DFT results

gas-phase reaction SiCl(CH3)3 + SiF(OH)(OSiH3)2 → Si(CH3)3(OSiF(OSiH3)2) + HCl, second reactant: a molecular model of a silanol beside a fluoride; surface modeled: silica
functional: PW6B95-D3(BJ)//ωB97X-D3(BJ)
remark: not checked against measurements
ΔH‡(298 K) relative to separated reactants on the singlet surface: 99.8 kJ mol⁻¹

a-HfO2 slab with 6.7 surface OH per nm², reaction Hacac → acac* + H* (by O-H scission; Hacac = acetylacetone (enol)), in-plane cell area 1.19 nm²
functional: HSE06-D3(BJ)//r²SCAN+rVV10
remark: not checked against measurements; one patch of a glass that a learned potential made
energy change of reaction from isolated reactants to adsorbed products: -1.34 eV